{"formula": "amorphous InGaZnO4 of low density (5.24 g/cm³)", "case": "Zn atom (bonded to 4 O; to 3 O without the defect; 2.83 Å from the defect) at an O vacancy (charge +2; the missing O was bonded to 1 In, 1 Ga and 1 Zn; nearest metals Ga at 2.1 Å, In at 2.4 Å, Zn at 2.4 Å, Zn at 2.8 Å and In at 3.2 Å)", "xc": "HSE06 on r²SCAN geometries", "remark": "such values missed their lab check; a learned potential made the glass", "C_Q (e²qQ/h) of ⁶⁷Zn [MHz]": -34.8}
{"formula": "amorphous oxide of In and Zn in the atomic ratio 1:1", "case": "Zn atom (bonded to 4 O; 2.89 Å from the defect) at interstitial H (charge +1; as a hydroxyl; nearest metals In at 2.5 Å, In at 2.7 Å, In at 2.7 Å, Zn at 2.8 Å and Zn at 2.9 Å)", "xc": "r²SCAN", "remark": "such values missed their lab check; a learned potential made the glass; includes a lasting rearrangement of the glass", "C_Q (e²qQ/h) of ⁶⁷Zn [MHz]": -9.4, "ηQ": 0.43}
{"formula": "amorphous In-Ga-Zn oxide (In:Ga:Zn = 1:1:4)", "case": "Zn atom (bonded to 4 O at 1.92 to 2.05 Å), defect-free, quenched sample 2", "xc": "LAK on r²SCAN geometries", "remark": "such values missed their lab check; a learned potential made the glass", "C_Q (e²qQ/h) of ⁶⁷Zn [MHz]": -18.1}
{"formula": "amorphous In-Ga-Zn oxide (In:Ga:Zn = 10:1:1)", "case": "Zn atom (bonded to 4 O at 1.91 to 2.13 Å), defect-free, quenched sample 1", "xc": "r²SCAN with semicore states", "remark": "such values missed their lab check; a learned potential made the glass", "C_Q (e²qQ/h) of ⁶⁷Zn [MHz]": 29.4}
{"formula": "amorphous phase of In-Ga-Zn-O with 1:3:6 cation stoichiometry", "case": "Zn atom (bonded to 4 O at 1.94 to 1.99 Å), defect-free, quenched sample 1", "xc": "r²SCAN with semicore states", "remark": "such values missed their lab check; a learned potential made the glass; the sign means little, as η is near 1", "C_Q (e²qQ/h) of ⁶⁷Zn [MHz]": -15.3}
{"formula": "amorphous phase of In-Ga-Zn-O with 2:2:1 cation stoichiometry", "case": "Zn atom (bonded to 4 O at 1.93 to 2.05 Å), defect-free, quenched sample 5", "xc": "HSE06 on r²SCAN geometries", "remark": "such values missed their lab check; a learned potential made the glass", "C_Q (e²qQ/h) of ⁶⁷Zn [MHz]": -11.7}
{"formula": "amorphous oxide of In and Zn in the atomic ratio 1:3", "case": "Zn atom (bonded to 5 O at 2.01 to 2.15 Å) (the higher in coupling of 2 such), defect-free, quenched sample 2", "xc": "r²SCAN with semicore states", "remark": "such values missed their lab check; a learned potential made the glass", "C_Q (e²qQ/h) of ⁶⁷Zn [MHz]": 27.8}
{"formula": "amorphous phase of In-Ga-Zn-O with 3:1:2 cation stoichiometry", "case": "Zn atom (bonded to 4 O at 1.94 to 2.06 Å), defect-free, quenched sample 3", "xc": "r²SCAN", "remark": "such values missed their lab check; a learned potential made the glass", "C_Q (e²qQ/h) of ⁶⁷Zn [MHz]": 32.9, "ηQ": 0.54}
{"formula": "amorphous In-Zn oxide (In:Zn = 1:5)", "case": "Zn atom (bonded to 4 O; 3.49 Å from the defect) at an O vacancy holding two H (charge 0; as two H on metals; the missing O was bonded to 3 In; nearest metals In at 2.0 Å, In at 2.3 Å, In at 2.8 Å, Zn at 3.5 Å and Zn at 3.6 Å)", "xc": "LAK on r²SCAN geometries", "remark": "such values missed their lab check; a learned potential made the glass", "C_Q (e²qQ/h) of ⁶⁷Zn [MHz]": -17.1}
{"formula": "amorphous phase of In-Ga-Zn-O with 2:1:2 cation stoichiometry", "case": "Zn atom (bonded to 3 O and 1 H; to 4 O without the defect; 1.74 Å from the defect) at an O vacancy holding one H (charge -1; as H on metal; the missing O was bonded to 1 In, 1 Ga and 2 Zn; nearest metals Ga at 1.5 Å, In at 1.9 Å, Zn at 2.2 Å, In at 3.0 Å and In at 3.6 Å)", "xc": "r²SCAN", "remark": "such values missed their lab check; a learned potential made the glass; metals trap two of the electrons, and in HSE06 such forms are almost never as stable as charge +1", "C_Q (e²qQ/h) of ⁶⁷Zn [MHz]": 34.6, "ηQ": 0.12}
{"formula": "amorphous In-Ga-Zn oxide (In:Ga:Zn = 1:1:2)", "case": "Zn atom (bonded to 4 O at 1.92 to 2.06 Å), defect-free, quenched sample 3", "xc": "LAK on r²SCAN geometries", "remark": "such values missed their lab check; a learned potential made the glass", "C_Q (e²qQ/h) of ⁶⁷Zn [MHz]": 30.1}
{"formula": "amorphous oxide of Ga and Zn in the atomic ratio 1:2", "case": "Zn atom (bonded to 4 O; 3.48 Å from the defect) at an O vacancy (charge 0; the missing O was bonded to 4 Zn; nearest metals Zn at 1.5 Å, Zn at 1.5 Å, Zn at 1.8 Å, Ga at 2.9 Å and Zn at 3.0 Å)", "xc": "r²SCAN", "remark": "such values missed their lab check; a learned potential made the glass", "C_Q (e²qQ/h) of ⁶⁷Zn [MHz]": 16.9, "ηQ": 0.78}
{"formula": "amorphous In-Ga-Zn oxide (In:Ga:Zn = 1:2:1)", "case": "Zn atom (bonded to 4 O; 3.77 Å from the defect) at an O vacancy (charge 0; the missing O was bonded to 1 In, 1 Ga and 1 Zn; nearest metals Ga at 1.6 Å, Zn at 1.8 Å, In at 2.0 Å, Zn at 3.4 Å and Ga at 3.5 Å)", "xc": "r²SCAN", "remark": "such values missed their lab check; a learned potential made the glass", "C_Q (e²qQ/h) of ⁶⁷Zn [MHz]": 19.5, "ηQ": 0.87}
{"formula": "amorphous In-Ga-Zn oxide (In:Ga:Zn = 5:1:6)", "case": "Zn atom (bonded to 4 O at 1.91 to 2.06 Å), defect-free, quenched sample 3", "xc": "r²SCAN with semicore states", "remark": "such values missed their lab check; a learned potential made the glass", "C_Q (e²qQ/h) of ⁶⁷Zn [MHz]": 35.0}
{"formula": "amorphous phase of In-Ga-Zn-O with 2:1:3 cation stoichiometry", "case": "Zn atom (bonded to 5 O; 3.63 Å from the defect) at an O vacancy (charge +2; the missing O was bonded to 1 In, 1 Ga and 2 Zn; nearest metals Zn at 2.1 Å, Zn at 2.1 Å, In at 2.4 Å, Ga at 2.6 Å and In at 3.0 Å)", "xc": "HSE06 on r²SCAN geometries", "remark": "such values missed their lab check; a learned potential made the glass", "C_Q (e²qQ/h) of ⁶⁷Zn [MHz]": 14.2}